Calculated properties

Within DFT (LDA), orthorhombic Sn3Si3Ge10 (Imm2) (remark: doubtful: it includes the strain energy of another functional's geometry) is found to have a mixing energy relative to Sn3Ge5 and Si3Ge5 in the Amm2 structure of 14.31 meV/atom. SnSi5Ge10 (Imm2) was studied in DFT-PBE, where its mixing energy relative to Sn3Ge5 and Si3Ge5 in the Amm2 structure equals 20.29 meV/atom.